Computed values

| formula | system | method | remark | result |
|---|---|---|---|---|
| W(110) (clean surface) | reaction Hf(NMe2)4 → C8H23HfN4* + H* (by C-H scission; Hf(NMe2)4 = tetrakis(dimethylamido)hafnium) at a full inhibitor layer of pentanenitrile (bound by BuCN → C5H8N* + ½ H2; 2.7 per nm²), 1.48 nm² supercell, gas pressure 10 Pa | transition-state theory on r2SCAN+rVV10 | not checked against measurements; a product has no bond to the surface, and might desorb; with estimated vibrations | log10 of the reverse rate constant in s⁻¹ at 250 °C 10.3 |
| amorphous HfO2 with a surface F density of 6.7 nm⁻² | reaction F* + HfCl4 → Cl* + HfFCl3 at a full inhibitor layer of aniline (bound by aniline → aniline*; 3.3 per nm²), 1.19 nm² supercell, gas pressure 10 Pa | transition-state theory on ωB97M-V//r2SCAN+rVV10 | not checked against measurements; from a constrained structure, not a true saddle; one patch of a glass that a learned potential made; the slab has a lower form; the top may be a constrained point on the way into the layer; with estimated vibrations | log10 of the reverse rate constant in s⁻¹ at 250 °C 7.5; log10 of the fraction of impinging molecules that react at 250 °C -4.0 |
| bare TiN(100) | reaction Mo(cht)(CO)3 → C10H7MoO3* + H* (by C-H scission, on the surface's metal atoms; Mo(cht)(CO)3 = tricarbonyl(cycloheptatriene)molybdenum) at a full inhibitor layer of 3-hexyne (bound by hexyne → C6H9* + ½ H2; 2.8 per nm²), 1.78 nm² cell, gas at 10 Pa | transition-state theory on optB88-vdW//r2SCAN+rVV10 | not checked against measurements; a product has no bond to the surface, and might desorb; with estimated vibrations | log10 of the reverse rate constant in s⁻¹ at 250 °C -1.1 |